Calculated properties

Calculations on a 180° ferroelectric domain wall lying in the (10-10) plane of wurtzite Ga0.954B0.046N (IDB* (zigzag) domain wall, one random supercell of 216 sites, no configurational averaging) with LDA on r2SCAN+rVV10 geometries (remark: not checked against measurements) yield a γDW of 343 mJ/m² and a mean barrier for uniform one-step translation of the domain wall without kinks or nuclei of 575 mJ/m².

Calculations on the reaction Ru(EtCp)2 → C14H17Ru* + H* (by C-H scission; Ru(EtCp)2 = bis(ethylcyclopentadienyl)ruthenium) at a full inhibitor layer of 1-hexyne (bound by BuCCH → C6H9* + ½ H2; 6.1 per nm²) on clean Cu(111) (cell footprint 1.48 nm², gas pressure set to 10 Pa) with transition-state theory on optB88-vdW//r2SCAN+rVV10 (remark: not checked against measurements; a surface atom is drawn up, over an unknown barrier; from a constrained structure, not a true saddle; with estimated vibrations) yield an activation energy for reaction out of the adsorbed state from the Arrhenius equation at 250 °C of 4.23 eV, a log10 k_fwd (k_fwd in s⁻¹, adsorbed reactant) at 250 °C of -26.9 and a log10 of the reactive sticking coefficient at 250 °C of -40.8.

With DLPNO-CCSD(T)/CBS//B3LYP-D4 plus ωB97M-V/SMD solvation with no outer waters and a literature proton hydration energy, we obtain for [Ga(NH3)2(H2O)4]3+ = [Ga(NH3)2(OH)(H2O)3]2+ + H+ (aqueous) (remark: the same calculation in ωB97M-V/SMD missed its lab check; the method's mean absolute error on like measurements is 4.4 log units) an ionisation constant pKa at 25 °C of -2.1.

Calculations on the reaction NH2* + BuPO3H2 → O2P(OH)Bu* + NH3 (BuPO3H2 = butylphosphonic acid) on AlN(0001) with 3/4 ML NH2 and 1/4 ML NH3 on the top-layer Al atoms (supercell area of 1.00 nm²) with rev-vdW-DF2//r2SCAN+rVV10 (remark: r2SCAN+rVV10 missed its lab check on barriers; a higher saddle may lie on the way; the polar slab has an unscreened field) yield a reaction barrier from the adsorbed state of 3.04 eV and an ETS relative to the separated reactants of 2.09 eV.

Calculations on the reaction (Cp)* → CHCHCHCHCH* on Si-terminated NiSi2(111) with harmonic transition-state theory on rev-vdW-DF2 (remark: this method missed its lab check on barriers) yield a log10 of the rate constant of the forward reaction in s⁻¹ at 200 °C of -4.8, a log10 of the rate constant of the forward reaction in s⁻¹ at 300 °C of -1.9, a log10 of the rate constant of the forward reaction in s⁻¹ at 400 °C of 0.2 and a log10 of the reverse rate constant in s⁻¹ at 300 °C of 2.6.

Calculations on the reaction N (adatom) + Si (top layer) → N (top layer) + Si (adatom) (an adatom's exchange into the top layer) on clean Si(001)-2×1, strained by −3.0% in its plane (2.22 nm² cell) with RPBE//r2SCAN+rVV10 (remark: not checked against measurements) yield a forward activation energy of 0.86 eV and an activation energy of the reverse reaction of 0.87 eV.

Calculations on a surface Si atom (bonded to 4 Si, and to Ru of the adsorbate; 4.2 Å below the adsorbate-free surface's top heavy atom) beside reacted RuO4 (split into Ru (on Si) and 4 × O (on Si)) on Si(100)-(2×1):Cl with Cl–Si–Si–Cl dimers (θ = 0.85 nm⁻²) with r2SCAN on r2SCAN+rVV10 geometries (remark: other products may be lower) yield a ground-state QTAIM charge of Si of 0.68 e and a Bader charge of Si with the core hole (hole charge included) of -1.19 e.

With PBEsol ΔSCF on r2SCAN geometries, we obtain for antisite zinc on the indium sublattice (Zn_In) in monoclinic InGaZnO4 in P2/m (Ga and Zn ordered in rows, charge -1, on the In site with 6 O at 2.15 to 2.21 Å, atom: O with 1 Ga at 1.91 Å, 2 In at 2.18 to 2.20 Å and 1 Zn at 2.22 Å, 2.2 Å from the defect) (remark: such values missed their lab check) an O 1s core-level shift relative to the same site in the perfect crystal of -0.56 eV and an O 1s XPS chemical shift vs. the mean of all oxygen sites in the defect-free crystal of -0.68 eV.

Calculations on SiMe3(NMe2) adsorbed on bare bixbyite Y2O3(111) (molecularly adsorbed at 0.52 per nm²) with r2SCAN+rVV10 yield a length of the shortest adsorbate-to-surface N-Y bond of 2.77 Å, a largest change in d(Si–N) from the free to the adsorbed molecule of 0.044 Å, a largest change in d(C–N) from the free to the adsorbed molecule of 0.034 Å and a largest change in d(Si–C) from the free to the adsorbed molecule of -0.013 Å.

Calculations on the reaction Ru(acac)(CO)2* → Ru(acac)(CO)* + CO* on Ru/Si-terminated CsCl-type RuSi(110) (acac: acetylacetonate) with rev-vdW-DF2 (remark: this method missed its lab check) yield an intrinsic activation energy of the surface step, from the adsorbed reactant of 0.56 eV.

Calculations on an N vacancy near the interface of Al2O3 on GaN(0001) (6.2 Å into the GaN from interface 2, the N face, (000-1), of GaN against Al2O3, at a site bonded to 4 Ga) with TASK (remark: one site in one model; shallow levels aren't counted) yield a stable charge state q at EF = EV (GaN) of 1 e and a charge state with the lowest formation energy for EF at the CBM of GaN of -1 e.

Calculations on a Ga atom (neighbours O at 1.86, 1.87, 1.88 and 1.93 Å; nearest metal Ga at 2.89 Å; 2.59 Å from the defect) at an O vacancy (charge +2; the missing O was bonded to 1 In and 2 Ga; nearest metals Ga at 2.0 Å, In at 2.4 Å, Ga at 2.6 Å, Zn at 2.6 Å and In at 3.2 Å) in amorphous indium gallium zinc oxide with an atomic ratio of In:Ga:Zn = 1:2:1 with LAK ΔSCF on r2SCAN geometries (remark: not checked against measurements; a learned potential made the glass; includes a lasting rearrangement of the glass; without the cell's charged background, about 0.2 eV higher per unit of positive charge) yield a Ga 2p core-level shift (CLS) from the mean Ga binding energy in the pristine film of 0.60 eV.

Calculations on the reaction O-Hf(NMe2)3* + H2O → O-Hf(NMe2)2(OH)* + HNMe2 (co-reactant's ligand exchange; following O-H* + Hf(NMe2)4 → O-Hf(NMe2)3* + HNMe2; the grafted Hf is bonded to two O and one OH of the surface) on hydroxylated monoclinic HfO2(001), with 7.6 bridging OH per nm² (1.06 nm² cell) with r2SCAN+rVV10 (remark: this method missed its lab check on barriers) yield a transition-state energy relative to an intermediate of 0.23 eV, an ETS relative to separated reactants of -1.01 eV, a reverse reaction barrier measured from an intermediate of 0.41 eV and an overall energy barrier including desorption (largest rise from any state to a later one) of 1.04 eV.

Calculations on interstitial N in rutile SnO2 in P42/mnm with DD-RSH-CAM (remark: a lower state may be missing; a charge may not be stable; the host's gap may be too wide; this method missed its lab check) yield a double donor level (+/2+) above Ev of 2.67 eV, a double donor level (+/2+) below Ec of 1.47 eV, a donor level (0/+) above Ev of 2.74 eV and a donor level (0/+) below Ec of 1.40 eV.

Calculations on a shorted capacitor of wurtzite AlN (0001) between Si-ended NiSi2(111) electrodes (8 cation planes thick, fluorite-type NiSi2 strained to fit the film, abrupt single-domain model) with r2SCAN+rVV10 (remark: the same calculation in HSE06 missed its lab check; the electrode is strained by up to 5.8%; an electrode reconstructed) yield an EC − EF at the interface that the polarisation points away from of 1.84 eV, an electron injection barrier at the electrode to which the polarization points of 2.86 eV, an EF − EV at the interface that the polarisation points away from of 3.11 eV and an EF − EV at the interface that the polarisation points towards of 2.09 eV.

Calculations on an isolated 1.17 nm thick (11-20) slab of hexagonal WC in P-6m2 (conduction along [1-100] at 300 K, 8 atomic planes thick) with r2SCAN (remark: not checked against measurements; magnetic here, unlike the bulk, perhaps spuriously; functionals differ widely on its moments) yield a Sharvin conductance per unit width with EF shifted by -0.2 eV of 4.83 G₀/nm, a Sharvin conductance per unit width with EF shifted by -0.1 eV of 4.48 G₀/nm, a Sharvin conductance per unit width with EF shifted by +0.1 eV of 4.74 G₀/nm and a Sharvin conductance per unit width with EF shifted by +0.2 eV of 5.54 G₀/nm.

With B3LYP-D4/C-PCM, we obtain for the transition state in the aqueous cleavage of the Si-O bond of Si(CH3)3-OSi(OH)3 (a cluster model of a silylated oxide or low-k film) by H2PO4⁻ (3 further explicit waters, etchant at 1 mol/L, direct path with no adduct; at this point: Si-O forms and Si-O breaks) a Si–O_LG distance (LG: leaving group) of 2.512 Å, a modulus of the imaginary frequency ωi of 91 1/cm, a forming Si–O bond distance of 1.795 Å and an angle θ between the incipient bond and the bond to the leaving group (LG) of 172 degrees.

Calculations on the reaction OH* + MeSH → SMe* + H2O (MeSH = methanethiol) on amorphous SiO2 surface with an OH density of 4.1 nm⁻² (cell footprint 1.45 nm², gas pressure set to 10 Pa) with transition-state theory on optB88-vdW//r2SCAN+rVV10 (remark: r2SCAN+rVV10 missed its lab check on sticking probabilities; one patch of a glass that a learned potential made; the adsorbed and transition states count from slightly different forms of the surface; the reference surface relaxed to a lower form; the slab has a lower form) yield an activation energy for reaction out of the adsorbed state from the Arrhenius equation at 250 °C of 1.76 eV and a log10 k_fwd (k_fwd in s⁻¹, adsorbed reactant) at 250 °C of -6.1.

With RPBE ΔSCF on r2SCAN+rVV10 geometries, we obtain for an F atom (in C4F6; bonded to C, and to Ta of the surface; one of 2 alike) of reacted octafluorocyclobutane (split into C4F6 (on Ta) and 2 × F (on Ta)) on bare cubic TaN(100), distorted (coverage 0.65 per nm²) (remark: not checked against measurements; the thin slab distorts; the surface is metastable, as it has a lower form; the slab is probably too thin, so it may be 0.4 eV off; other products may be lower) a F 1s CLS vs. C-bonded F in gas-phase C4F8 (WF of the adsorbate-free surface added) of -3.10 eV.

Calculations on an additional Cl atom in a-Ti35Si22N43 (in one cell, at the most stable site, with nearby atoms Ti 2.51, Ti 2.56, Ti 2.70, Ti 3.05, Ti 3.09 Å away) with r2SCAN (remark: a most stable site has a host atom moved to another place, and a lower one may have been missed; a learned potential made the glass) yield a QTAIM charge on Cl of -0.78 e, an approx. partial volume V_Cl of 6.9 Å3 and a largest displacement magnitude among host atoms (on Ti) of 1.59 Å.

Calculations on subsurface interstitial H under the W(110) surface (1.8 H atoms/nm², most stable site 2.15 to 4.3 Å deep) with rev-vdW-DF2 yield a lowest of the three vibrational frequencies of H (host atoms fixed) of 1139 1/cm, a vibrational wavenumber of H in the frozen host (intermediate mode of three) of 1520 1/cm and a largest of the three hydrogen vibration frequencies in the rigid-lattice approximation of 1530 1/cm.

With PBEsol, we obtain for Pca2₁ HfO2 with 6.25% Sr on cation sites and compensating vacancies on 3.12% of O sites, dopants filling adjacent cation planes perpendicular to the b axis in turn (Hf30Sr2O62 cell, zero applied stress, homogeneous P reversal with polar → spacer and spacer → polar layer transformation) (remark: the same calculation in r2SCAN+rVV10 missed its lab check; real films switch at far lower fields) an ideal coercive field from the steepest point of the switching energy profile, forward of 15.5 MV/cm and an ideal coercive field from the steepest point of the switching energy profile, backward of 11.1 MV/cm.

Calculations on beta1-NiZn with RPBE (remark: not checked against measurements) yield an AFS (sum of spin-up and spin-down) of 30.0 Å⁻², a vF (Fermi-surface average) of 7.64 ×10⁵ m/s and a density of states at the Fermi level of 0.308 states/(eV atom).

Calculations on Co on Ir's site in Ir in Fm-3m with r2SCAN yield a relaxation volume V_rel calculated with a supercell of 216 lattice sites of -2.6 Å3, a nearest defect atom–Ir distance of 2.70 Å, a Bader charge on the Co point-defect atom of 0.62 e and a m_loc(Co defect), sign relative to the total moment of the cell of 2.01 μB.